Calculated properties

Task: estimate the HSE06 hybrid DFT result for a neutral In vacancy defect in Fr₂AgInCl₆ (#225) (periodic cell with 40 atoms).
Answer: theoretical largest Eg near the Fermi energy 1.812 eV and maximum local spin moment 0.406 Bohr magnetons

Task: estimate the HISS result for the (100) Sr₂NiO₃Cl surface (#129) (9.5 Å slab) (remark: doubtful: it includes the strain energy of another functional's geometry).
Answer: surface formation energy 0.8 J m⁻²